According to vdW-DF-cx, ScAuSe₂ [I4₁/amd, #141] has a density of states within about 0.2 eV of the Fermi level of 0.261 states/eV per atom.